DFT results

alpha-LiAlH$_{4}$ [P2$_{1}$/c] by r²SCAN => magnetic moment 0.00 μB per atom
tetragonal SnGe$_{2}$O$_{6}$ [P4$_{2}$/mnm], temperature: 900, bands: hse06, carriers: holes, doping: 19 by phonons at Γ and the response to a field (r²SCAN) => static permittivity, as AMSET was given it 13.1, polar phonon's effective energy 80 meV